VSe2H, sheet by hybrid DFT (HSE06) → E_vac − E_VBM 6.39 eV
monoclinic Ca1 Ni8 Y3 (Cm, #8), Zn-on-Ni substitution (ZnNi) (site 3 of 4), substitution level 1/24 by hybrid DFT (HSE06) → average DOS within approximately ±0.4 eV of the Fermi level 0.411 states/eV per atom